First-principles data

an O vacancy with added 2 H near the interface of orthorhombic HfO2(100) on amorphous SiO2, 0.7 Å into the orthorhombic HfO2 from interface 1 by r²SCAN (remark: one site in one model; a lower state of another sort isn't counted; the passivant doesn't stay bonded at the defect; its depth differs with its charge; not checked against measurements) → binding energy (positive if bound) relative to 2 free H atoms (Fermi level at the VBM of orthorhombic HfO2) 8.76 eV
an O vacancy with added 2 H near the interface of amorphous La2O3 on amorphous SiO2, 1.6 Å into the amorphous SiO2 from interface 1 by HSE (remark: one site in one model; the defect moves or rebonds away from this site; the passivant doesn't stay bonded at the defect; its depth differs with its charge; not checked against measurements) → passivation energy gain relative to 2 free H atoms (positive = bound), for charge +2 both with and without the added atoms 4.77 eV
S vacancy with 2 H atoms added near the interface between amorphous Al2O3 and monolayer MoS2, interface 1, 1.5 Å deep in the monolayer MoS2 by HISS (remark: one site in one model; a broken-symmetry spin state; not checked against measurements) → passivation energy gain relative to 2 free H atoms (positive = bound), for charge -1 both with and without the added atoms 5.42 eV
an N vacancy with added 2 H near the interface of pseudomorphic Al0.25Ga0.75N on GaN(0001), 1.6 Å into the GaN from interface 1, the Ga face, (0001), of GaN against Al0.25Ga0.75N by r²SCAN (remark: one site in one model; the passivant doesn't stay bonded at the defect; its depth differs with its charge; not checked against measurements) → passivation energy gain relative to 2 free H atoms (positive = bound), for charge +3 both with and without the added atoms 5.46 eV, Eb(2 H), free-atom reference, positive if bound, EF at EV(GaN) 5.25 eV